Computed values

rev-vdW-DF2//r2SCAN+rVV10 predicts that a neutral O atom on P's site in clean (110) face of GaP (cell cross-section 1.25 nm² parallel to the surface) (remark: r2SCAN+rVV10 missed its lab check; includes a rearrangement of the surface) has a subsurface segregation energy from layer 6 to layer 3, negative if favored of 0.06 eV and a segregation energy from the sixth to the fourth atomic layer, negative if favourable of -0.04 eV.